Simulation summary

Formula & Space group & System & Functional & Density of states within about 0.4 eV of the Fermi level [states/eV per atom] \\
\hline
Cu2Ca3O4Cl2 & #139 & biaxial ε∥ = +2%, (100) plane & LDA & 0.150 \\